Within r2SCAN with semicore states, an O atom (bonded to 1 In, 1 Ga and 1 Zn at 1.88 to 2.07 Å) in a-InGaZnO4 (cooling rate 270 K/ps) (quenched sample no. 2, free of defects) (remark: such values missed their lab check; a learned potential made the glass) is found to have a ¹⁷O NMR quadrupolar coupling parameter C_Q of 4.28 MHz.